DFT results

hybrid DFT (HSE06) gives tetragonal RbCsMgBrCl3 (I4mm) (remark: doubtful: it includes the strain energy of another functional's geometry) a ΔH_mix relative to RbCsMgCl4 (I4mm) and RbCsMgBr4 (I4mm) of -8.486 meV atom⁻¹.